{"compound": "HfTaNb7", "space_group": "Cm", "method": "LDA", "remark": "doubtful: it includes the strain energy of another functional's geometry", "E_mix (ref. Ta2Nb7 and Hf2Nb7, both C2/m) [meV atom⁻¹]": 4.968}